Calculated properties

hydroxylated m-HfO2(001) at a bridging OH coverage of 7.6 nm⁻², surface O atom (bonded to H and 2 Hf; accepting an H bond from O, donating an H bond to O; 0.2 Å below the adsorbate-free surface's top heavy atom) beside reacted acetylacetone (enol) (split into C5H7O2 (on Hf) and H (on O)), surface coverage 0.95 nm⁻² / PBEsol ΔSCF on r²SCAN+rVV10 geometries (remark: its lab check passed, but had no case like this; other products may be lower) / O 1s binding energy (referenced to the vacuum level of the adsorbate-free surface, calibrated to one measured line): 536.32 eV / binding energy offset of the oxygen 1s photoemission peak from the substrate's own peak: 0.91 eV
α-Al2O3 (0001) (hydroxylated, bridging OH: 15.3 nm⁻²), surface O atom (bonded to 2 Al, and to Si of the adsorbate; accepting an H bond from O; 0.1 Å above the adsorbate-free surface's top heavy atom) beside the adsorbed product of the step O-H* + SiH2Cl2 → O-SiH2Cl* + HCl, surface coverage 0.73 nm⁻² / HSE06 ΔSCF on r²SCAN+rVV10 geometries (remark: its lab check passed, but had no case like this; the product may have lower forms) / O 1s binding energy (referenced to the vacuum level of the adsorbate-free surface, calibrated to one measured line): 535.41 eV / binding energy offset of the oxygen 1s photoemission peak from the substrate's own peak: 1.26 eV
α-cristobalite SiO2(101) with 4.9 single silanols per nm², surface O atom (bonded to H and Si, and to Ir of the adsorbate; level with the adsorbate-free surface's top heavy atom) beside the adsorbed product of the step O-H* + Ir(EtCp)(cod) → O-Ir(cod)* + EtCpH (cod = 1,5-cyclooctadiene), coverage 0.61 per nm² / HSE06 ΔSCF on r²SCAN+rVV10 geometries (remark: its lab check passed, but had no case like this; the product may have lower forms) / O 1s binding energy (referenced to the vacuum level of the adsorbate-free surface, calibrated to one measured line): 539.45 eV / binding energy offset of the oxygen 1s photoemission peak from the substrate's own peak: 1.50 eV